Simulation summary

Sr5Ga6O14 [No. 14], Li_Sr center, on the 4e position, fractional coordinates 0.16, 0.09, 0.47 / r²SCAN with HSE06 band edges (remark: further charges may be stable) / unpaired electrons (charge 0): 1 / unpaired electrons (charge -1): 0.00
orthorhombic tungsten(VI) oxide [No. 60], Mo_W center / r²SCAN with HSE06 band edges (remark: Its formation energy is below zero at every Fermi level, so either the crystal takes up this defect in bulk, or a competing phase that would limit it isn't listed) / unpaired electrons (charge +3): 1 / unpaired electrons (charge +2): 0.00 / unpaired electrons (charge 0): 0.00
AgInS2 [Pna21], Ni on In's site / r²SCAN with HSE06 band edges (remark: further charges may be stable) / unpaired electrons (charge 0): 3 / unpaired electrons (charge -1): 2
β-SrCN2 [R-3m], O on N's site / r²SCAN with HSE06 band edges / unpaired electrons (charge +1): 0.00 / unpaired electrons (charge 0): 1 / unpaired electrons (charge -1): 0.00